DFT results

TiAsH (F-43m, No. 216) | r²SCAN | E_form: -0.1 eV per atom
NiPtAs4 (P21/c) | r²SCAN | E_form: -0.4 eV per atom
Pt2AgGa (P4/mmm, No. 123) | PBEsol | E_form: -0.4 eV per atom
CsCuCdS2 (Cmme, No. 67) | HSE06 | E_form: -0.9 eV per atom
Mg2Zn3S4Se (R3m, No. 160) | BLYP+D3(BJ) (remark: doubtful: it includes the strain energy of another functional's geometry) | E_form: -1.2 eV per atom
BaSr5Mg2Ag4 (I4/mmm) | rev-vdW-DF2 | E_form: -0.2 eV per atom
Cu6AuAl (P-6m2) | PBEsol | E_form: -0.1 eV per atom
Al4SnSb (P4/mmm, No. 123) | HSE06 | E_form: 0.2 eV per atom
Mg2GeO4 (Fddd, No. 70) | HSE06 (remark: doubtful: it includes the strain energy of another functional's geometry) | E_form: -2.3 eV per atom
ScHfO (P4/nmm, No. 129) | r²SCAN | E_form: -2.1 eV per atom
NbMo3Se2Te6 (P3m1) | r2SCAN+rVV10 | E_form: -0.5 eV per atom
CuSiAsS (R3m, No. 160) | HSE06 | E_form: -0.4 eV per atom
AlInSi2O7 (C2, No. 5) | r²SCAN | E_form: -2.8 eV per atom
Cu2CdSnSe3S (Cm, No. 8) | MS-PBEl (remark: doubtful: it includes the strain energy of another functional's geometry) | E_form: -0.3 eV per atom
Hf2TiO6 (C2/m, No. 12) | MS0 | E_form: -3.5 eV per atom
ScNi4Cu (F-43m, No. 216) | LDA | E_form: -0.3 eV per atom
Ca2TlIO6 (R3, No. 146) | BLYP (remark: doubtful: it includes the strain energy of another functional's geometry) | E_form: -1.5 eV per atom
Zr2ZnAl (I4/mmm, No. 139) | SCAN (remark: doubtful: it includes the strain energy of another functional's geometry) | E_form: -0.4 eV per atom
BeHgCd2S4 (R3m, No. 160) | SevenNet-l3i5 (machine-learned potential) | E_form: -0.5 eV per atom
PbGe7 (P-4m2, No. 115) | LDA | E_form: 0.1 eV per atom
In3AlP2Sb2 (P3m1) | MS-PBEl | E_form: -0.2 eV per atom
K2TiCl2I4 (C2/m, No. 12) | PBEsol | E_form: -1.5 eV per atom
In4P3Sb (Pmm2, No. 25) | HSE06 | E_form: -0.3 eV per atom
Ca2CdSO6 (R-3, No. 148) | RPA@r2SCAN | E_form: -2.0 eV per atom
Na2AlGaSe4 (I-42m, No. 121) | PBEsol | E_form: -0.9 eV per atom
InGa2AlAs4 (C2/m, No. 12) | OFR2 (remark: doubtful: it includes the strain energy of another functional's geometry) | E_form: -0.1 eV per atom
NaTlTe2 (P-6m2) | r²SCAN | E_form: -0.6 eV per atom
Au2Na5Ag (P-4m2, No. 115) | r²SCAN | E_form: -0.2 eV per atom
K2HgBr3Cl (Cm, No. 8) | HSE06 | E_form: -1.4 eV per atom
HfZr2Ru3 (P4/mmm, No. 123) | MS2 (remark: doubtful: it includes the strain energy of another functional's geometry) | E_form: -0.7 eV per atom
MgTa3B8 (P6/mmm, No. 191) | HSE06 | E_form: -0.6 eV per atom
Al3B3As4Sb2 (P3m1) | PBEsol | E_form: 0.1 eV per atom